When scandium at an interstitial site in Si (charge +2, spin 1/2, about C3v symmetry, nucleus: Si with 4 Si at 2.33 to 2.35 Å, 4.82 Å from the atom with the most spin) is calculated with HSE06, the net spin on the atom (in its Voronoi cell) is 0.001 electrons, the net s spin on the atom (in its PAW sphere) is 0.002 electrons and the net p spin on the atom (in its PAW sphere) is -0.001 electrons.